Q: What does DFT-r2SCAN give for dissolved K in TaC in Fm-3m (rich limits set by the pure elements or spontaneous vacancies, ignoring other compounds) (remark: this method missed its lab check)?
A: The equilibrium activation energy for diffusion by the Ta vacancy mechanism, relative to its most stable site (Ta-rich limit) is 7.98 eV and the activation energy for Ta-vacancy-mediated diffusion at equilibrium under C-rich conditions, referenced to the most stable site is 7.35 eV.

Task: estimate the PBEsol on r²SCAN geometries result for dissolved Sn in tantalum nitride in P-62m (chemical potentials bounded by the elemental phases or spontaneous vacancy formation, competing compounds not considered) (remark: the same calculation in r2SCAN missed its lab check; may not be converged with the cell's size; this route is in doubt).
Answer: equilibrium activation energy for diffusion by the Ta vacancy mechanism, relative to its most stable site (Ta-rich limit) 7.67 eV and activation energy for Ta-vacancy-mediated diffusion at equilibrium under N-rich conditions, referenced to the most stable site 4.98 eV